D022 vanadium trialuminide in No. 139 / PBEsol / density of states within about 0.2 eV of the Fermi level 0.255 states/eV per atom / mean Fermi velocity 1.997 10⁵ m/s
In4BAs3Sb2 in R3m, +0.5% biaxial strain in the (11-20) plane / PBEsol / volume 27.5 Å³ per atom